First-principles data

According to hybrid DFT (HSE06), the Ga$_\text{Al}$-Va$_\text{Al}$ associate in 2H-AlN (charge 0, spin 3/2, about Cs symmetry, nucleus: N with 2 Al at 1.86 Å and 1 Ga at 1.92 Å, 3.44 Å from the atom with the most spin) has a smallest-magnitude principal value of the ¹⁴N hyperfine tensor of 0.98 MHz, a principal component of A(¹⁴N) with the second-largest magnitude of 1.11 MHz, an A(¹⁴N) principal value (largest in magnitude) of 33.2 MHz and a core-polarization correction to the ¹⁴N Fermi-contact hyperfine coupling of -10.8 MHz.